compound; symmetry; system; method; result; observed
MoO3; P4mm; -; r2SCAN+rVV10; "mass density 4.26 g/cc; energy relative to the most stable decomposition products 57 meV/atom; atomization energy per atom 5.67 eV/atom"; "MoO3 (orthorhombic, Pnma): density 4.69 g/cm³; MoO3 (rhombic, Pnma): cohesive energy 5.5367 eV per atom (0 K)"
CsHgAlTe3; P21/c; -; r²SCAN; net magnetization 0.00 μ_B/atom; -
Cs2InGaTe4; C2/c, No. 15; temperature: 300; r2SCAN+rVV10; lattice thermal conductivity along [001] at 300 K obtained by solving the BTE with r2SCAN force constants 0.18 W/m·K; -
AgCuHgZnBr6; C2, No. 5; -; r2SCAN+rVV10; ΔEf -0.60 eV/atom; -